DFT results

According to DFT (r2SCAN), Al3 Ga4 In1 Sr2 (P-4m2, tetragonal) has a V/N of 22.2 Å³/atom.
According to DFT (r2SCAN), Ca8Pd2Cu (Cm) has a V/N of 31.4 Å³/atom.
At the DFT (r2SCAN) level, Fe5Rh2Pd2 (C2/m) shows a V/N of 13.4 Å³/atom.
At the DFT (r2SCAN) level, Ru1 Th1 (Cmcm, orthorhombic) shows a V/N of 22.3 Å³/atom.
At the DFT (r2SCAN) level, LiAgInF6 (P42nm) shows a V/N of 13.0 Å³/atom.
According to r2SCAN+rVV10, K1 Rb1 S4 Sb2 (C2, monoclinic) has a V/N of 30.2 Å³/atom.
At the DFT (r2SCAN) level, As1 Ca1 Ga1 (Cmcm, orthorhombic) shows a V/N of 23.5 Å³/atom.
At the DFT (r2SCAN) level, Fe1 Rh5 Zn4 (P4/mmm, tetragonal) shows a V/N of 13.3 Å³/atom.
At the r2SCAN+U+rVV10 level, Br6 Cd1 Fe2 I2 (P-3, trigonal) shows a V/N of 35.2 Å³/atom.
According to DFT (r2SCAN), Mg4 Sc1 Y1 Zn2 (P-4m2, tetragonal) has a V/N of 20.6 Å³/atom.
According to r2SCAN+rVV10, Au2 Hf1 Te3 (C2/m, monoclinic) has a V/N of 26.8 Å³/atom.
According to DFT (r2SCAN), La1 Pd2 Sc1 (P4/mmm, tetragonal) has a V/N of 21.0 Å³/atom.
According to DFT (r2SCAN), Zr3Ir4Ge2Si2 (Immm) has a V/N of 16.2 Å³/atom.
At the DFT (r2SCAN) level, YSc5Al6 (Immm) shows a V/N of 19.8 Å³/atom.
At the DFT (r2SCAN) level, Bi1 Cu1 F8 Na2 (P-1, triclinic) shows a V/N of 14.1 Å³/atom.
According to DFT (r2SCAN), AcCuIO6 (C2) has a V/N of 14.2 Å³/atom.